Calculated properties

When one CH4 molecule in glassy SiO$_{2}$ (at one cell's bottleneck, in a ring of 7 Si and 7 O atoms, centred 2.26 Å from the nearest atom of the undisturbed glass, closest contact H to O 2.13 Å, at the transition state) is calculated with r2SCAN+rVV10 (remark: a learned potential made the glass), the net AIM charge on the molecule is 0.00 e, the longest molecular bond length is 1.087 angstrom, the greatest distance moved by any atom of the glass is 0.41 angstrom and the distortion energy of the glass matrix is 0.56 eV. We ran r2SCAN+rVV10 on one HCl molecule in porous OSG (SiCOH) network of composition Si$_{27}$C$_{18}$O$_{45}$H$_{54}$ with three Si atoms for every two methyl groups (at one cell's bottleneck, centred 3.18 Å from the nearest atom of the undisturbed glass, closest contact H to H 2.12 Å, at the transition state) (remark: the glass is a bond-switching model; the top is approximate, as no saddle converged) and found that its net AIM charge on the molecule is -0.02 e, its separation of the bonded atoms in the molecule is 1.283 angstrom, its greatest distance moved by any atom of the glass is 0.09 angstrom and its distortion energy of the glass matrix is 0.01 eV.